DFT results

crystal & symmetry & system & theory & remark & result \\
\hline
NbC & Fm-3m, cubic & N interstitial, competing low-energy geometry, N_C plus the kicked-out C in an off-lattice position, N coordination: 6 Nb + 1 C, d(N–nearest ideal C site) = 0.21 Å & r²SCAN+rVV10 on rescaled r²SCAN geometries & not checked against measurements & relative energy E_rel with respect to the site most favoured by r2SCAN (N with 1 neighbouring C, no zero-point correction) 0.06 eV \\
Ta & P42/mnm, tetragonal & He interstitial, additional low-lying site, He in 4-fold Ta coordination, offset by 1.88 Å from the nearest unrelaxed Ta position & RPBE on rescaled r²SCAN geometries & not checked against measurements & relative energy E_rel with respect to the site most favoured by r2SCAN (He with 4 neighbouring Ta, no zero-point correction) 0.23 eV \\